DFT results

When an isolated Ru adatom on Cu(111) covered with 0.25 ML of O is calculated with RPBE (remark: the same calculation in r2SCAN+rVV10 missed its lab check on metal adatoms; the adatom is metastable, as it's lower once it enters or rearranges the surface; the added element's arrangement is assumed), the adsorption energy from the free atom (negative if bound) is -3.459 eV.